When CsLiNiF6 (space group F-43m, #216) is calculated with DFT-PBEsol, the CBM effective mass is 3.28 mₑ. When MgZn2O3 (space group P3m1, #156) (+2.4% biaxial strain in the (0001) plane) is calculated with DFT-PBEsol, the CBM effective mass is 0.22 mₑ. When Ge2ZrSnO6 (space group R3m, #160) is calculated with DFT-PBEsol, the CBM effective mass is 0.73 mₑ. We ran DFT-r2SCAN on Hf3TiO8 (space group I-42m) (-1.2% uniaxial strain along [110]) (remark: doubtful) and found that its CBM effective mass is 2.87 mₑ.